Simulation summary

We ran HSE06-D3(BJ)//r2SCAN+rVV10 on the reaction Ru(tmm)(CO)3 → Ru(tmm)(CO)2* + CO (Ru(tmm)(CO)3 = tricarbonyl(trimethylenemethane)ruthenium) at a full inhibitor layer of benzotriazole (bound by benzotriazole + OH* → C6H4N3* + H2O; 2.1 per nm²), less one molecule per cell, on a-SiO2 slab with 4.1 surface OH per nm² (in-plane cell area 1.45 nm²) (remark: not checked against measurements; one patch of a glass that a learned potential made; the reference layer relaxed to a lower form; the slab has a lower form) and found that its reaction energy (from the separated reactants to the adsorbed products) is 0.79 eV and its reaction energy (from the separated reactants to the separated products) is 1.08 eV.
When the etch step (*Si)SiF3 + *Si-F → *Si-*Si + SiF4(g) (SiF4 leaving, with a neighbour's F; once the site has reacted with 2 F2) on F-terminated Si(110) (one F per surface Si atom) (A_cell = 1.25 nm²) is calculated with RPBE//r2SCAN+rVV10 (remark: not checked against measurements; may include the relief of strain in an etched pit), the reaction energy (to the adsorbed products, before desorption) is -2.16 eV.
We ran RPBE//rev-vdW-DF2 on the elementary step CH2CH* + * → CH2* + CH* on Ru(10-11) (remark: not checked against measurements) and found that its reaction energy (each species adsorbed separately) is -0.83 eV.
We ran RPBE//rev-vdW-DF2 on cyclo[C(CH2CH3)CH2CH2CH2CH2]* ⟶ cyclo[C(CH2CH3)CH2CH2CH2CH]* + H* on NiSi2(111) with Si termination (remark: not checked against measurements) and found that its reaction energy (each species adsorbed separately) is 0.48 eV.
We ran PBE0-D3(BJ) on r2SCAN+rVV10 geometries on the reaction Sn-O + HF → Sn-F + H-O of one molecule with one Sn-O bond in SnO2 with an amorphous structure (for one representative 2.25 Å Sn–O bond, attacked Sn coordinated by 6 O, leaving O by 3 Sn, at 106° and 118° to the breaking bond) (remark: the same calculation in r2SCAN+rVV10 missed its lab check on reaction energies; a learned potential made the glass; other bonds change too; the search is unsure in glasses with a metal; the molecule splits at another bond first) and found that its reaction energy (from the free gas and the empty glass, negative if favourable) is 0.49 eV.
When the etch step *MoF + *F → MoF2(g) (the Mo is an adatom, and takes F from the terrace) on Mo(110) with 3.6 F/nm² on the terrace (1.12 nm² slab cell) is calculated with RPBE//r2SCAN+rVV10 (remark: not checked against measurements; the open-shell product is less sure), the reaction energy (to the separated products) is 4.14 eV, the desorption energy of the gaseous product is 3.84 eV and the desorption energy of the gaseous product (from its lowest adsorbed form found) is 4.28 eV.
We ran rev-vdW-DF2 on the reaction OOH* → OH* + O* on Ir(111) (remark: not checked against measurements) and found that its reaction energy (each species adsorbed separately) is -2.59 eV.
When the dissociation of adsorbed Rh(CH2CHCH2)2 into adsorbed Rh(CH2CHCH2)(CH2CHCH) and H on Rh(211) is calculated with optB88-vdW//rev-vdW-DF2 (remark: this method puts whole depositions too far uphill), the reaction energy (each species adsorbed separately) is -0.12 eV.
When the reaction HfCpCl3 → Hf(C5H5)Cl2* + Cl* (HfCpCl3 = trichloro(cyclopentadienyl)hafnium) at a full inhibitor layer of acetylacetone (enol) (bound by Hacac → C5H7O2* + ½ H2; 2.7 per nm²) on clean Cu(111) surface (in-plane cell area 1.48 nm²) is calculated with r2SCAN+rVV10 (remark: not checked against measurements; the inhibitors move aside, over an unknown barrier), the reaction energy (from the separated reactants to the adsorbed products) is -0.51 eV.
We ran rev-vdW-DF2//r2SCAN+rVV10 on the reaction Hf(MeCp)2Me2 → C14H19Hf* + H* (by C-H scission; Hf(MeCp)2Me2 = dimethylbis(methylcyclopentadienyl)hafnium) at a full inhibitor layer of aniline (bound by aniline → C6H6N* + ½ H2; 2.0 per nm²) on clean W(110) surface (in-plane cell area 1.48 nm²) (remark: not checked against measurements) and found that its reaction energy (from the separated reactants to the adsorbed products) is -1.11 eV.
When the decomposition CH3CH2CH3* → CH3CH2CH2* + H* over MnP-structured RhSi (011), Si termination, axes b < a < c is calculated with rev-vdW-DF2 (remark: not checked against measurements), the reaction energy (each species adsorbed separately) is -0.29 eV.
We ran rev-vdW-DF2 on r2SCAN+rVV10 geometries on the reaction Si-O + H2 → Si-H + H-O of one molecule with one Si-O bond in B/P co-doped amorphous silica (3 B and 2 P per 14 Si, Si28B6P4O75 supercell) (site-averaged over 3 representative bonds) (remark: the same calculation in r2SCAN+rVV10 missed its lab check on reaction energies; the glass is a bond-switching model) and found that its reaction energy (from the free gas and the empty glass, negative if favourable) is 1.22 eV.
When the reaction CHCHC* → C2H2* + C* on Mo/N-terminated β-Mo2N(001) is calculated with RPBE//rev-vdW-DF2 (remark: not checked against measurements), the reaction energy (each species adsorbed separately) is -0.77 eV.
When the loss of one Cl atom from adsorbed AlCl3 to the Al/Ni-terminated NiAl(110) surface, leaving AlCl2* and Cl* is calculated with rev-vdW-DF2 (remark: this method puts whole depositions too far uphill), the reaction energy (each species adsorbed separately) is 0.25 eV.
We ran r2SCAN+rVV10//rev-vdW-DF2 on the splitting of surface-bound PF2 into surface-bound PF and one fluorine adatom on the nickel/silicon-terminated (010) face of NiSi (b the shortest axis, c the longest) (remark: not checked against measurements) and found that its reaction energy (each species adsorbed separately) is -1.51 eV.
We ran r2SCAN+rVV10//rev-vdW-DF2 on the reaction Ni(cyclo[CCHCHCHCH])(NO)* → Ni(NO)* + cyclo[CCHCHCHCH]* on Ni-terminated δ-Ni2Si(100) (axes b < a < c) (remark: this method puts whole depositions too far uphill) and found that its reaction energy (each species adsorbed separately) is -0.05 eV.
When the reaction MoCl5 → MoCl5* (between the inhibitors) at a full inhibitor layer of 1-hexyne (bound by BuCCH → C6H9* + ½ H2; 5.6 per nm²) on pristine TiN(100) (in-plane cell area 1.78 nm²) is calculated with optB88-vdW//r2SCAN+rVV10 (remark: not checked against measurements; other bonds change too; the inhibitors move aside, over an unknown barrier), the reaction energy (from the separated reactants to the adsorbed products) is -2.17 eV.
When *SiH3Br → *SiH3 + *Br on t-MoSi2(112) (tetragonal phase, Si-terminated) is calculated with RPBE//rev-vdW-DF2 (remark: not checked against measurements), the reaction energy (each species adsorbed separately) is -1.27 eV.
We ran ωB97M-V//r2SCAN+rVV10 with a CCSD(T) cluster correction on the reaction Cl* + H* → HCl(g) (recombinative desorption; both atoms leave one Ge atom) with both atoms from the first of two neighbouring top atoms that aren't dimerised (GeH-Cl and GeH-H) on otherwise H-covered Ge(001)-2×1 with its in-plane lattice constant strained by +1.5% (in-plane supercell area 2.64 nm²) (remark: not checked against measurements) and found that its reaction energy (to the separated products) is 1.65 eV, its reaction energy (to the adsorbed products, before desorption) is 1.46 eV and its desorption energy of the gaseous product is 0.19 eV.
We ran optB88-vdW//rev-vdW-DF2 on the reaction SiI* + H* → HI* + Si* on Ru/Si-terminated CsCl-type RuSi(110) (remark: not checked against measurements) and found that its reaction energy (each species adsorbed separately) is 1.19 eV.
We ran rev-vdW-DF2 on the step in which adsorbed AlH(CH3)2I and adsorbed ScI2 react to give adsorbed AlH(CH3)I and adsorbed Sc(CH3)I2 on Al/Sc-terminated Al3Sc(111) (remark: this method puts whole depositions too far uphill) and found that its reaction energy (each species adsorbed separately) is -0.27 eV.
When the decomposition of TiF4* to TiF3* + F* over silicon-terminated C54 TiSi2(111) with additional preadsorbed silicon (8.8 atoms/nm²) (slab cell with a surface area of 1.36 nm²) is calculated with r2SCAN+rVV10//rev-vdW-DF2 (remark: this method puts whole depositions too far uphill), the reaction energy (each species adsorbed separately) is -0.17 eV.
When the reaction HfI4 → HfI4* (between the inhibitors) at a full inhibitor layer of (dimethylamino)trimethylsilane (bound by SiMe3(NMe2) + H* → SiC3H9* + C2H7N; 2.5 per nm²), less one molecule per cell, on a-HfO2 slab with 6.7 surface OH per nm² (in-plane cell area 1.19 nm²) is calculated with rev-vdW-DF2//r2SCAN+rVV10 (remark: not checked against measurements; one patch of a glass that a learned potential made), the reaction energy (from the separated reactants to the adsorbed products) is -1.62 eV.
When the reaction F* + MoOCl4 → MoOFCl4* (bound by one of its O in the place of that F) on a-Al2O3 with 7.2 F/nm² (in-plane cell area 1.11 nm²) is calculated with HSE06-D3(BJ)//r2SCAN+rVV10 (remark: not checked against measurements; one patch of a glass that a learned potential made; the slab has a lower form), the reaction energy (from the separated reactants to the adsorbed products) is -0.69 eV.
We ran RPBE//rev-vdW-DF2 on the elementary step CNCO* + * → CN* + CO* on Co(0001) (remark: not checked against measurements) and found that its reaction energy (each species adsorbed separately) is -0.66 eV.
When the loss of one H atom from adsorbed CH3CCHC to the Al/Ir-terminated IrAl(110) surface, leaving CH2CCHC* and H* is calculated with RPBE//rev-vdW-DF2 (remark: not checked against measurements), the reaction energy (each species adsorbed separately) is 0.20 eV.
We ran RPBE//rev-vdW-DF2 on the dissociation of adsorbed CH3N(CH2)CH2CN(CH3)CH3 into adsorbed CH3N(CH)CH2CN(CH3)CH3 and H on Ni(111) (remark: not checked against measurements) and found that its reaction energy (each species adsorbed separately) is 0.15 eV.
When adsorbed NH2 + adsorbed O → adsorbed NH + adsorbed OH on Si-terminated tetragonal WSi2(112) is calculated with RPBE//rev-vdW-DF2 (remark: not checked against measurements; the surface itself rearranges), the reaction energy (each species adsorbed separately) is 0.09 eV.